Simulation summary

FeF3 in Pm-3m was studied in G0W0@r²SCAN, where its G0W0/r2SCAN lowest spin-allowed direct bandgap equals 5.90 eV, its spin splitting of the conduction band edge (r2SCAN+G0W0) equals 0.00 eV, its G₀W₀(r²SCAN) bandgap equals 5.90 eV and its VBM spin splitting from G0W0 with an r2SCAN starting point equals 0.00 eV.

tetragonal NiPt₂Zn in I4/mmm, No. 139 was studied in r2SCAN meta-GGA, where its V/N equals 14 Å³ per atom.